First-principles data

Compound & Space group & Case & Theory & Average nearest-neighbor distance [Å] & Separation of the film's two opposite outermost atomic planes [Å] & Shortest interatomic contact [Å] \\
\hline
Bi2Zr6Mg(10-10) surface & P-62m, No. 189 & 6.7 Å thin film & r²SCAN & 2.883 & 4.724 & 2.741 \\